Simulation summary

Compound, Symmetry, System, Functional, Substitution energy [eV]
Al2 Hf1 Pd3, P-3m1, "Au dopant on a Pd site (next to 7 Al, 1 Hf and 6 Pd), 1-in-18 replacement", SevenNet-0 (machine-learned potential), 0.7